DFT results

At the r2SCAN level, a (11-20)-oriented surface of LaLuO3 (P3m1, trigonal) (t_film = 3.7 Å) shows a valence band maximum below the vacuum level of 4.66 eV.

According to PBEsol, Fe (Fm-3m, cubic) (remark: doubtful) has a net spin magnetic moment per cell of 3.425 Bohr magnetons and a largest single-site spin moment (m_max) of 1.290 Bohr magnetons. Experiment gives Fe (γ (fcc), Fm-3m) an ordered moment of 0.7 μB (for Fe, approximate, metastable γ-Fe at low temperature).

According to WC, a (10-10)-oriented surface of Au2Cu3InSn6 (P-3m1, trigonal) (t_film = 11.2 Å) has a density of states within about 0.2 eV of the Fermi energy of 0.412 states/eV per atom.

According to PBEsol, the (110) surface of Ag4Al3 (C2/m) (8.3 Å film) has a surface energy of 1.13 J m-2.

At the LDA level, scandium incorporated on the aluminum sublattice (ScAl) in Cr3Si-type Mo3Al (substitution level 1/8) (remark: doubtful: it includes the strain energy of another functional's geometry) shows a substitution energy E_sub of 1.65 eV.

According to r2SCAN, the (110) surface of MnCo4 (I4/m) (11.6 Å film) has a density of states within about 0.2 eV of the Fermi energy of 0.728 states/eV per atom, a spin polarisation in the vicinity of the Fermi level of -58.99 % and a largest single-site spin moment (m_max) of 3.567 Bohr magnetons.

According to r2SCAN, FeCoNi8 (P4/m, tetragonal) has a Poisson's ratio νH in the Hill approximation of 0.300, a polycrystalline longitudinal sound velocity of 6.181 km/s, a shear sound speed (polycrystalline) of 3.302 km/s and an elastic-constant Debye temperature TD of 499.0 K.

At the r2SCAN level, the (100) surface of Nb8Ir (I4/mmm) (14.5 Å film) shows a density of states within about 0.2 eV of the Fermi energy of 0.993 states/eV per atom.